Simulation summary

Compound & System & Theory & Refractive index at 193 nm (for photon energies below the direct gap) & Birefringence at 193 nm (if below the direct band gap) \\
\hline
zircon-type ZrSiO4 & gap: HSE06, wavelength: 193, thickness: 500 & r2SCAN with independent particles and HSE06's gap, at 193 nm & 2.36 & 0.015 \\